First-principles data

tetragonal barium manganese antimonide (BaMnSb2) (space group I4/mmm, no. 139), -0.75% uniaxial strain along [110] | DFT-PBEsol | magnetic moment: 0.0 μB per atom